Compound & Method & Remark & Activation energy for penetration of the sheet from the site where it lands [eV] \\
\hline
Cs adatom on suspended graphene with a V$_4$ vacancy (a C atom plus its three nearest neighbours) & RPBE on r2SCAN+rVV10 geometries & not checked against measurements & 7.56 \\